Simulation summary

1. AgAl3 [P4/nmm], (100) facet, 7.2 Å film: PBEsol work function 4.17 eV